DFT results

When Mg2NbN3 [Cc] is calculated with r2SCAN, quasi-harmonic to first order, the r2SCAN-calculated average linear thermal expansivity at room temperature is 8.6 ppm/K, the average linear thermal expansion coefficient from 300 to 1000 K calculated with r2SCAN is 10.2 ppm/K, the r2SCAN Grüneisen parameter γ at room temperature is 1.39 and the thermal pressure coefficient αK_T at room temperature calculated with r²SCAN is 3.99 MPa/K. We ran diffusion Monte Carlo on cohesion (with LDA's fixed nodes, against r2SCAN) on rock salt cesium fluoride [Fm-3m] and found that its change in cohesive energy on going from DFT to diffusion QMC is 0.03 eV per atom. When trigonal CoBaO2 [P3121] is calculated with r2SCAN+U, the E_form is -2.1 eV per atom. We ran r2SCAN+rVV10 on orthorhombic Zn3Cd4Cu3Ni2 [Amm2] and found that its E_form is -0.1 eV per atom. We ran r2SCAN+U on NaVO(AsO4) [P21/c] and found that its volumetric mass density is 4.03 g/cm³ and its energy above the lowest-energy combination of other phases is -58 meV/atom. We ran r2SCAN+U on hexagonal TaTiO3 [P-62m] and found that its E_form is -2.7 eV per atom. We ran r2SCAN on monoclinic MgSc2S4 (magnesium scandium sulfide) [C2/m] and found that its bulk elastic modulus is 84 GPa. We ran r2SCAN+U on MnGa3O6 [C2/m] and found that its maximum magnetic moment on an individual atom is 3.44 μ_B, its spontaneous magnetization is 0.00 T and its energy of the lowest non-ferromagnetic order relative to the ferromagnetic state is -24 meV per magnetic atom.